Computed values

1. InPt$_5$Co$_4$ in P4/mmm, #123: HSE06 hybrid DFT density of states within about 0.2 eV of the Fermi level 0.314 states/eV per atom, spin polarisation near the Fermi level -29.12 %, largest spin moment on one atom 2.408 μB
2. Mg3La3Pt2Pd in P-62m, +1% biaxial strain in the (0001) plane, other dimensions held: MS1 density of states within about 0.2 eV of the Fermi level 0.723 states/eV per atom, energy relative to the unstrained cell 2.070 meV/atom, mean in-plane stress, positive in tension 1.401 GPa
3. PdPt$_4$Fe$_5$ in Pmmm, #47: AM05 density of states within about 0.2 eV of the Fermi level 0.642 states/eV per atom, spin polarisation near the Fermi level -42.07 %, largest spin moment on one atom 2.865 μB
4. Co$_3$Si in Pm-3m, #221: HSE06 hybrid DFT density of states within about 0.2 eV of the Fermi level 0.274 states/eV per atom, spin polarisation near the Fermi level -5.82 %, shear modulus (Hill average) 82.80 GPa, Young's modulus (Hill average) 214.5 GPa, elastic constant C11 227.8 GPa, elastic constant C12 148.3 GPa
5. TaCo2 in Cmcm, on the lattice of TaRh2: DFT (PBEsol) density of states within about 0.2 eV of the Fermi level 1.154 states/eV per atom, spin polarisation near the Fermi level -33.49 %, largest spin moment on one atom 0.588 μB
6. Pt$_5$IrMo$_2$ in Amm2, #38, under biaxial strain of +1% in the (001) plane: DFT (PBEsol) density of states within about 0.2 eV of the Fermi level 0.823 states/eV per atom, energy relative to the unstrained cell 4.510 meV/atom, mean in-plane stress, positive in tension 4.948 GPa
7. MnFeNi4 in Pmmm: DFT (PBEsol) density of states within about 0.2 eV of the Fermi level 1.289 states/eV per atom, spin polarisation near the Fermi level 15.67 %, largest spin moment on one atom 2.591 μB
8. NiRuTiHf in P4mm, #99: HSE06 hybrid DFT density of states within about 0.2 eV of the Fermi level 0.484 states/eV per atom, mean Fermi velocity 5.596 10⁵ m/s